Simulation summary

r2SCAN meta-GGA predicts that an O atom (bonded to 1 In and 2 Ga; 3.07 Å from the defect) (the lower in shift of 2 such) at an O vacancy (charge 0; the missing O was bonded to 1 Ga and 2 Zn; nearest metals Ga at 1.4 Å, Zn at 1.8 Å, Ga at 2.9 Å, Zn at 3.1 Å and Ga at 3.8 Å) in reduced-density amorphous InGaZnO4 (ρ = 5.53 g cm⁻³) (remark: not checked against measurements; a learned potential made the glass; with the core hole its sign may differ) has an initial-state O 1s binding energy relative to the average for oxygen in the defect-free film of 0.03 eV and an initial-state O 1s core-level binding energy shift relative to the same atom in the defect-free structure of 0.12 eV.